Calculated properties

| Formula | Space group | Theory | Result |
|---|---|---|---|
| orthorhombic Ca6Ni2Sn | Immm | r2SCAN | mean Bader basin volume (Ca) 17.9 Å³; mean Bader basin volume (Ni) 34.4 Å³; mean Bader basin volume (Sn) 59.8 Å³ |
| rhombohedral Co2Ni4Cu | R-3m | r2SCAN | mean Bader basin volume (Co) 10.4 Å³; mean Bader basin volume (Ni) 10.8 Å³; mean Bader basin volume (Cu) 10.9 Å³ |
| monoclinic Zr2TiNi3PdAs4 | Pm | r2SCAN | mean Bader basin volume (Zr) 13.6 Å³; mean Bader basin volume (Ti) 10.6 Å³; mean Bader basin volume (Ni) 13.1 Å³; mean Bader basin volume (Pd) 18.2 Å³; mean Bader basin volume (As) 20.7 Å³ |
| rhombohedral TlErTe2 | R-3m | r2SCAN+rVV10 | mean Bader basin volume (Tl) 31.7 Å³; mean Bader basin volume (Er) 17.1 Å³; mean Bader basin volume (Te) 42.5 Å³ |